First-principles data

SiH2I2* → SiHI2* + H* on I-precovered, Si-terminated tetragonal MoSi2(112) (5.6 I/nm²) (A = 1.24 nm²) was studied in harmonic transition-state theory on rev-vdW-DF2 (remark: this method missed its lab check on clean surfaces' barriers; the surface itself rearranges; the barrier may be far too high, as the path may not begin at the reactant's lowest pose; the layer rearranges into a higher form than its reference, and a lower one may exist; the search may have missed a lower arrangement of the layer), where its log₁₀ of the forward rate constant kf (s⁻¹) at 200 °C equals -1.5, its log₁₀ of the forward rate constant kf (s⁻¹) at 300 °C equals 1.0 and its log₁₀ of the forward rate constant kf (s⁻¹) at 400 °C equals 2.9.